Calculated properties

* InFeMg3N4 (Pbcn): r2SCAN volume 12.9 Å³/atom
* IrBi2Se5 (P21/m): r2SCAN+rVV10 density 8.16 g/cm³, energy above competing phases 37 meV/atom, cohesive energy 3.67 eV/atom
* SrCa2H6 (Pnma): r2SCAN shear modulus 31 GPa, Young's modulus 76 GPa
* Zn4GeSb4 (P-43m): r2SCAN+D4 net moment 0.00 μB/atom
* Mn4Cu3Sn (R-3m): r2SCAN bulk modulus 100 GPa
* W2Cr2InO3F9 (R32), (10-17) surface: r2SCAN+U (remark: may be polar) surface energy 1.10 J/m2
* Ag2Ca2SiO5 (P21/m): r2SCAN energy of formation -2.23 eV/atom
* La7B (P2/m): r2SCAN (remark: the magnetic order is undecided) largest atomic moment 0.14 μB, magnetisation 0.00 T, size of the spin polarisation at Fermi level 0.00 %, lead of parallel spins over the best other order -3 meV per magnetic atom
* CoMg2 (Fm-3m), (110) surface: r2SCAN work function 3.81 eV
* V4La3O12 (P42/mmc): r2SCAN bulk modulus 193 GPa
* SnNiSb2S6 (P21/c): r2SCAN+rVV10 volume 21.6 Å³/atom
* In2CdGeAs4 (I-4): r2SCAN+rVV10 energy of formation -0.23 eV/atom
* Mn7Nb4Zr2 (R-3m): r2SCAN bulk modulus 104 GPa
* Cu3As2 (C2/m): r2SCAN+rVV10 density 7.31 g/cm³, energy above competing phases 14 meV/atom, cohesive energy 3.69 eV/atom, states at Fermi level 0.21 per eV per atom
* Al3LuO6 (Pbca): r2SCAN volume 10.8 Å³/atom
* Mn2CrBa2P2O2 (P4/mmm): r2SCAN bulk modulus 73 GPa